Cd on Ge(110) / r²SCAN with HSE06 band edges / electron Schottky barrier 0.687 eV / hole Schottky barrier -0.0340 eV
Fe-Co compound Fe₃Co₇ (C2/m), (3 1 0) face / r²SCAN / surface formation energy 2.69 J/m2